Calculated properties

| crystal | space group | case | theory | unrelaxed defect formation energy [eV] | ΔM_tot [μ_B] |
|---|---|---|---|---|---|
| α-ZrPt | - | neutral platinum vacancy defect, Pt-rich | r2SCAN | 3.69 | 0.0 |
| Ti6C5 | C2/m | neutral carbon vacancy defect, Wyckoff position 4h (0, 0.17, 0.5), in the C-rich limit | r2SCAN | 2.35 | 0.0 |